Simulation summary

DFT (r2SCAN) run on TaW7 (Im-3m), interstitial S (remark: sensitive to the k-mesh) finished: binding energy of a single interstitial S atom = -4.86 eV
DFT (r2SCAN) run on trigonal La3Zn3Ge2SbO14 (P321) finished: ΔEf = -2.44 eV/atom
an optimally tuned hybrid (PBE-based, with a spin-orbit correction) run on RbYTe2 (P63/mmc) finished: theoretical smallest vertical gap minus fundamental gap at the optimally tuned hybrid level = 0.95 eV
DFT (r2SCAN) run on rhombohedral Ge5Te6 (R-3m), V_{Ge}^× center, germanium-rich environment finished: ΔEf = 0.45 eV
DFT (r2SCAN) run on tetragonal Be2PbSiP4 (I-4), (0 0 1) surface finished: surface energy σ = 0.84 J/m^2
HSEsol run on tetragonal Ag8Cd15Al8SnS32 (I-4) finished: ΔEf = -0.80 eV/atom
DFT (r2SCAN) run on rhombohedral NaLaTi2O6 (sodium lanthanum titanate) (R3) finished: average volume per atom = 11.6 Å^3/atom
r2SCAN+U run on rhodonite (MnSiO3) (P-1) finished: compression modulus = 102 GPa; vs measured: MnSiO3 (clinopyroxene P21/c): bulk modulus 102 GPa
r2SCAN+rVV10 run on zinc-blende indium antimonide (F-43m), (1 0 0) surface finished: surface energy σ = 0.67 J/m^2
r2SCAN+rVV10 run on orthorhombic NaGe3Te4 (Cmmm), (0 1 0) surface finished: surface energy σ = 0.27 J/m^2
r2SCAN+rVV10 run on rhombohedral Tl2PbCr2O8 (R-3m) finished: density = 7.00 g/cc, formation energy with respect to competing phases = -8 meV/atom, energy of cohesion = 4.59 eV/atom
r2SCAN+rVV10 run on monoclinic Mg6PdIn3 (P21/m) finished: shear modulus = 12 GPa, Young modulus = 33 GPa